tetragonal BaO6SnSrTi in P4/nmm by MACE-MPA-0 (machine-learned potential) => highest Γ-point phonon frequency of the simulation cell 749.7 1/cm
tetragonal AuGaTe2 in I4/mcm by PET-MAD-S 1.6 (machine-learned potential) => highest Γ-point phonon frequency of the simulation cell 137.3 1/cm
trigonal Cr2NiO3 in P-3m1 by PET-OMat-S (machine-learned potential) => highest Γ-point phonon frequency of the simulation cell 474.4 1/cm
orthorhombic Pb3SSe2SnTe in Fmm2 by PET-OMat-S (machine-learned potential) => highest Γ-point phonon frequency of the simulation cell 177.1 1/cm, energy relative to the Pmmm ordering 3.189 meV per atom